We ran rev-vdW-DF2 on CH3CNHCH2 adsorbed on Ni-terminated δ-Ni2Si(100) (axes b < a < c) (remark: this method missed its lab check) and found that its formation energy E_f with respect to gaseous CH4, NH3 and H2 is 2.65 eV.